Calculated properties

Ir(111), with a quarter layer of O in fcc hollows (2×2), surface Ir atom (bonded to 9 Ir, and to O of the adsorbate; 1.2 Å below the adsorbate-free surface's top heavy atom) beside intact adsorbed acetic acid, coverage 0.98 per nm²
functional: RPBE ΔSCF on r2SCAN+rVV10 geometries
remark: at best metastable, as a reacted form is lower
iridium 4f7/2 electron binding energy below the Fermi level after calibration against a single experimental peak: 60.52 eV
Ir 4f7/2 BE shift from the substrate signal: -0.29 eV